{"compound": "BiGaNaSb₃", "space_group": "Pnma", "method": "r2SCAN+rVV10", "calculated electronic band gap [eV]": 0.40}
{"compound": "YGeAsO₆", "space_group": "P-31c", "method": "DD-r2SCANH with spin-orbit coupling", "calculated electronic band gap [eV]": 7.44}